{"compound": "YSb3O9", "space_group": "P2_1/m, no. 11", "system": "at a temperature of 300 K", "method": "r2SCAN", "a-axis lattice thermal conductivity of a single 100 nm grain [W/mK]": 6.7, "intragranular κ_lat along the b axis (grain size 100 nm) [W/mK]": 9.3, "grain-interior phonon thermal conductivity parallel to c at 100 nm grain size [W/mK]": 6.1}